Calculated properties

* Hf2ZrPt3Zn3 in Amm2: r2SCAN average bond length from Hf to its 11 closest atoms 2.924 Å
* β-strontium cyanamide: r2SCAN (remark: doubtful: two programs disagree under PBEsol) α$_{c}$ at 300 K -2.663 ppm/K
* PS$_{3}$Sn in R$\bar{3}$, no. 148, uniaxially strained by -3% along [11$\bar{2}$0], zero transverse strain: HSE06 computed E$_{gap}$ 1.99 eV
* Br$_{3}$ClCs$_{2}$Hg in Immm, no. 71, (100) biaxial strain, ε = +0.5%: PBEsol lowest zone-centre optic mode frequency (negative when imaginary) 28.23 1/cm, mean high-frequency relative permittivity 3.785, mean long-wavelength refractive index 1.945
* Li$_{2}$S$_{4}$SiZn in I$\bar{4}$, no. 82: r2SCAN+D3(BJ)-ATM mean high-frequency relative permittivity 4.364, mean long-wavelength refractive index 2.089, birefringence Δn (n$_{e}$ − n$_{o}$) 0.055
* TiMoAl2 in Imm2: PBEsol (remark: without LO-TO splitting) ω$_{max}$(Γ) 366 1/cm
* Rh$_{3}$Zn$_{2}$Sb (rhodium zinc antimonide) in P$\bar{3}$m1, no. 164: r2SCAN c-axis resistivity scaling figure of merit (ρ$_{0λ}$) 14.62 10⁻¹⁶ Ω m²
* Ru6Zn4SiGe in C2/m: HSE06 computed E$_{gap}$ 0.00 eV